DFT results

formula & space group & case & functional & VBM depth below vacuum [eV] \\
\hline
boron oxide & Ia-3 & (100) facet & DFT (r2SCAN) & 8.15 \\